Within r²SCAN+D3(BJ), an I-for-S substitution (site 1 of 3) in monoclinic TaMoS₃Se [Cm] (1-in-18 replacement) is found to have an a-axis lattice constant of 12.69 Å, a cell parameter along the b axis of 3.299 Å, a lattice constant c of 5.722 Å, an average bond length at the dopant site (3 nearest neighbors) of 2.761 Å and a per-atom volume change ΔV/V_0 of 2.893 %.
Within DFT-r2SCAN, a Sb-for-Sn substitution (4-fold site) in tetragonal Sr₂Zn₄GaSn₃ [P4̄m2] (1-in-12 replacement) is found to have an a-axis lattice constant of 4.533 Å, a lattice constant c of 11.33 Å, an average bond length at the dopant site (4 nearest neighbors) of 2.737 Å and a per-atom volume change ΔV/V_0 of 0.396 %.
Within DFT-r2SCAN, triclinic RhAgP₂O₈ [P1̄] is found to have an a-axis lattice constant of 4.763 Å, a cell parameter along the b axis of 4.763 Å and a lattice constant c of 6.931 Å.
Within DFT-r2SCAN, Sb substituting for Sn in La3Pd2NiSn3 [P31m] (1 in 9) is found to have an a-axis lattice constant of 7.703 Å, a lattice constant c of 4.113 Å, an average bond length at the dopant site (12 nearest neighbors) of 3.210 Å and a per-atom volume change ΔV/V_0 of 0.259 %.
Within r²SCAN+D3(BJ), a Sb-for-W substitution (site 1 of 2) in orthorhombic SnW₂MoS₈ [Pmm2] (1-in-4 replacement) is found to have an a-axis lattice constant of 3.338 Å, a cell parameter along the b axis of 12.05 Å, a lattice constant c of 5.995 Å, an average bond length at the dopant site (6 nearest neighbors) of 2.594 Å and a per-atom volume change ΔV/V_0 of 4.367 %.
MoAu5 [Amm2] was studied in DFT-r2SCAN, where its a-axis lattice constant equals 4.866 Å, its cell parameter along the b axis equals 8.566 Å, its lattice constant c equals 4.954 Å, its volumetric mass density equals 17.38 g/cc, its mean nearest-neighbour distance equals 2.808 Å and its average distance between Mo and its 12 nearest neighbours equals 2.884 Å.
monoclinic Mg₃PdIn [C2/m] was studied in DFT-r2SCAN, where its a-axis lattice constant equals 10.19 Å, its cell parameter along the b axis equals 4.550 Å, its lattice constant c equals 8.852 Å, its volumetric mass density equals 4.766 g/cc, its mean nearest-neighbour distance equals 2.711 Å and its conventional unit cell angle β equals 92.63 deg.
Within rev-vdW-DF2, an Al-for-Si substitution in triclinic SiSTe [P1̄] (1-in-12 replacement) is found to have an a-axis lattice constant of 6.700 Å, a cell parameter along the b axis of 7.200 Å, a lattice constant c of 7.720 Å, an average bond length at the dopant site (2 nearest neighbors) of 2.271 Å and a per-atom volume change ΔV/V_0 of -1.398 %.
Within DFT-HSE06, an As-for-N substitution in monoclinic Ba₃NF₃ [P2₁/m] (1-in-4 replacement) is found to have an a-axis lattice constant of 7.742 Å, a cell parameter along the b axis of 4.164 Å, a lattice constant c of 10.73 Å, an average bond length at the dopant site (6 nearest neighbors) of 3.072 Å and a per-atom volume change ΔV/V_0 of 5.894 %.
Within DFT-PBEsol, Ca2ZrPbO6 [R3] is found to have an a-axis lattice constant of 5.684 Å, a lattice constant c of 14.53 Å, a volumetric mass density of 5.816 g/cc, a mean nearest-neighbour distance of 2.137 Å and an average distance between Ca and its 6 nearest neighbours of 2.376 Å.
Within rVV10, a Cl-for-Se substitution (next to 1 Mn and 2 P) in monoclinic MnPSe₄ [C2/m] (1-in-24 replacement) is found to have an a-axis lattice constant of 12.03 Å, a cell parameter along the b axis of 3.568 Å, a lattice constant c of 6.243 Å, an average bond length at the dopant site (3 nearest neighbors) of 2.707 Å and a per-atom volume change ΔV/V_0 of 0.841 %.
As substituting for Ge in SnGeSi6 [P3m1] (1 in 4) was studied in DFT-r2SCAN, where its a-axis lattice constant equals 3.955 Å, its lattice constant c equals 13.04 Å, its average bond length at the dopant site (4 nearest neighbors) equals 2.458 Å and its per-atom volume change ΔV/V_0 equals 0.017 %.
Within DFT-PBEsol, trigonal Co₂Ga₂Sn [P3̄m1] is found to have an a-axis lattice constant of 4.173 Å and a lattice constant c of 4.858 Å.
A Fe-for-Ir substitution in cubic Nb₃Ir [Pm3̄n] (1-in-8 replacement) was studied in DFT-r2SCAN, where its a-axis lattice constant equals 5.139 Å, its average bond length at the dopant site (12 nearest neighbors) equals 2.843 Å and its per-atom volume change ΔV/V_0 equals -0.601 %.
Within DFT-r2SCAN, an As-for-S substitution in a sheet of manganese disulfide (1-in-24 replacement) is found to have an a-axis lattice constant of 3.354 Å, a geometric thickness (center to center of the outermost atoms) of 2.885 Å, an average bond length at the dopant site (3 nearest neighbors) of 2.485 Å and a change in the in-plane area per atom of -0.619 %.
Within DFT-r2SCAN, a Hg-for-Zn substitution in monoclinic Ba₂ZnBi₂ [C2/c] (1-in-6 replacement) is found to have an a-axis lattice constant of 10.29 Å, a cell parameter along the b axis of 14.49 Å, a lattice constant c of 7.194 Å, an average bond length at the dopant site (4 nearest neighbors) of 2.992 Å and a per-atom volume change ΔV/V_0 of 1.073 %.